First-principles data

We ran TASK on interstitial O near the a-SiO2/a-InGaZnO4 interface (1.7 Å into the amorphous InGaZnO4 from interface 2, bonded to 1 O at charge +2, bonded to 1 Ga + 1 In + 1 Zn at charge -2) (remark: one site in one model; shallow levels aren't counted) and found that its stable charge with the Fermi level at the VBM of amorphous InGaZnO4 is 1 e and its stable charge with the Fermi level at the CBM of amorphous InGaZnO4 is -2 e.
When N_O defect near the interface between amorphous Al2O3 and the amorphous InGaZnO4 beneath it (2.5 Å into the amorphous InGaZnO4 from interface 1) is calculated with TASK (remark: one site in one model; shallow levels aren't counted; includes a wider rearrangement of the stack; its depth differs with its charge), the stable charge with the Fermi level at the VBM of amorphous InGaZnO4 is 3 e and the stable charge with the Fermi level at the CBM of amorphous InGaZnO4 is -1 e.